Crystal  Symmetry  Method  Remark  Energy of mixing from La2Co2GeSi and Sc2Co2GeSi in the P4mm structure [meV/atom]
LaScCo2GeSi  Imm2  r²SCAN  doubtful: the cell and its end members may not have kept one structure  55.08